{"formula": "NaSbF4", "sg": "P2/c", "xc": "r2SCAN", "D_calc [g cm⁻³]": 3.47, "decomposition energy (negative if stable) [meV atom⁻¹]": 62, "E_coh [eV atom⁻¹]": 3.82, "measured": "NaSbF4 (P21/c): density = 3.83 g/cm³"}
{"formula": "AlCuCl4", "sg": "I-4", "xc": "r2SCAN", "D_calc [g cm⁻³]": 2.57, "decomposition energy (negative if stable) [meV atom⁻¹]": -9}
{"formula": "TlRh2Mg", "sg": "Fm-3m", "xc": "r2SCAN", "D_calc [g cm⁻³]": 11.18, "decomposition energy (negative if stable) [meV atom⁻¹]": -19, "E_coh [eV atom⁻¹]": 3.96, "electronic DOS g(E_F) [per eV per atom]": 0.36}
{"formula": "Li3Ge4Cl11", "sg": "P-1", "xc": "r2SCAN", "D_calc [g cm⁻³]": 2.59, "decomposition energy (negative if stable) [meV atom⁻¹]": 54, "E_coh [eV atom⁻¹]": 3.16}
{"formula": "MoGeSi", "sg": "P4/nmm", "xc": "r2SCAN", "D_calc [g cm⁻³]": 7.66, "E_coh [eV atom⁻¹]": 4.99, "electronic DOS g(E_F) [per eV per atom]": 0.076}
{"formula": "Li5NBr2", "sg": "Immm", "xc": "r²SCAN+rVV10", "D_calc [g cm⁻³]": 2.56, "decomposition energy (negative if stable) [meV atom⁻¹]": -13, "E_coh [eV atom⁻¹]": 3.10}
{"formula": "MgAg7", "sg": "I4/mmm", "xc": "r2SCAN", "D_calc [g cm⁻³]": 9.32, "decomposition energy (negative if stable) [meV atom⁻¹]": 1, "E_coh [eV atom⁻¹]": 2.79, "electronic DOS g(E_F) [per eV per atom]": 0.27}
{"formula": "BiSbP2O8", "sg": "Pm", "xc": "r2SCAN", "D_calc [g cm⁻³]": 5.27, "decomposition energy (negative if stable) [meV atom⁻¹]": 5, "E_coh [eV atom⁻¹]": 4.91}
{"formula": "CoW2B2", "sg": "Immm", "xc": "r2SCAN", "D_calc [g cm⁻³]": 14.65, "decomposition energy (negative if stable) [meV atom⁻¹]": -17, "E_coh [eV atom⁻¹]": 7.03, "electronic DOS g(E_F) [per eV per atom]": 0.47}
{"formula": "AuRa", "sg": "Cmcm", "xc": "PBEsol", "D_calc [g cm⁻³]": 10.26, "electronic DOS g(E_F) [per eV per atom]": 0.60}
{"formula": "GaZn4Cu5", "sg": "P4/nmm", "xc": "r2SCAN", "D_calc [g cm⁻³]": 8.59, "decomposition energy (negative if stable) [meV atom⁻¹]": 15, "E_coh [eV atom⁻¹]": 2.93, "electronic DOS g(E_F) [per eV per atom]": 0.21}
{"formula": "Sr2AgPBr2", "sg": "R-3m", "xc": "r²SCAN+rVV10", "D_calc [g cm⁻³]": 4.48, "decomposition energy (negative if stable) [meV atom⁻¹]": 39, "E_coh [eV atom⁻¹]": 3.88}
{"formula": "BiDy3Ge3S12", "sg": "R3c", "xc": "r2SCAN", "D_calc [g cm⁻³]": 5.15, "decomposition energy (negative if stable) [meV atom⁻¹]": 29}
{"formula": "NiY", "sg": "Cmcm", "xc": "r2SCAN", "D_calc [g cm⁻³]": 6.10, "decomposition energy (negative if stable) [meV atom⁻¹]": -25, "E_coh [eV atom⁻¹]": 4.76, "electronic DOS g(E_F) [per eV per atom]": 0.74}
{"formula": "ScPdH", "sg": "P4/nmm", "xc": "PBEsol", "D_calc [g cm⁻³]": 6.79, "electronic DOS g(E_F) [per eV per atom]": 0.36}
{"formula": "InMgP8", "sg": "P-1", "xc": "r2SCAN", "D_calc [g cm⁻³]": 3.21, "decomposition energy (negative if stable) [meV atom⁻¹]": 70, "E_coh [eV atom⁻¹]": 3.32, "electronic DOS g(E_F) [per eV per atom]": 0.32}
{"formula": "ThAsF", "sg": "P4/nmm", "xc": "r2SCAN", "D_calc [g cm⁻³]": 9.06, "decomposition energy (negative if stable) [meV atom⁻¹]": 110, "E_coh [eV atom⁻¹]": 5.86, "electronic DOS g(E_F) [per eV per atom]": 0.05}
{"formula": "CsCl-type LaZn", "sg": "Pm-3m", "xc": "r2SCAN", "D_calc [g cm⁻³]": 6.42, "decomposition energy (negative if stable) [meV atom⁻¹]": -8, "E_coh [eV atom⁻¹]": 3.03, "electronic DOS g(E_F) [per eV per atom]": 0.98}
{"formula": "PbTl2S2", "sg": "R-3m", "xc": "r2SCAN", "D_calc [g cm⁻³]": 7.65, "decomposition energy (negative if stable) [meV atom⁻¹]": -1, "E_coh [eV atom⁻¹]": 3.11}
{"formula": "Ca3SbH9B2", "sg": "P21", "xc": "PBEsol", "D_calc [g cm⁻³]": 2.47}
{"formula": "ZnB2S4", "sg": "I-4", "xc": "r2SCAN", "D_calc [g cm⁻³]": 3.25, "decomposition energy (negative if stable) [meV atom⁻¹]": 34, "E_coh [eV atom⁻¹]": 4.27}
{"formula": "RuH", "sg": "Fm-3m", "xc": "r2SCAN", "D_calc [g cm⁻³]": 10.84, "decomposition energy (negative if stable) [meV atom⁻¹]": 145, "E_coh [eV atom⁻¹]": 4.17, "electronic DOS g(E_F) [per eV per atom]": 0.54}
{"formula": "Ti2GaN", "sg": "P63/mmc", "xc": "r²SCAN+rVV10", "D_calc [g cm⁻³]": 5.82, "decomposition energy (negative if stable) [meV atom⁻¹]": -39, "E_coh [eV atom⁻¹]": 5.79, "electronic DOS g(E_F) [per eV per atom]": 0.40, "measured": "density = 5.73 g/cm³ (hexagonal, from lattice parameters)"}
{"formula": "KTa2S4", "sg": "Pm", "xc": "r²SCAN+rVV10", "D_calc [g cm⁻³]": 5.55, "E_coh [eV atom⁻¹]": 5.57, "electronic DOS g(E_F) [per eV per atom]": 0.287}